Simulation summary

Formula, Space group, Theory, Remark, Energy of mixing from SrPdAuSi2 and SrPdAuGe2 in the I-4m2 structure [meV/atom]
SrPdAuSiGe, "C2, monoclinic", vdW-DF, doubtful: it includes the strain energy of another functional's geometry, 0.237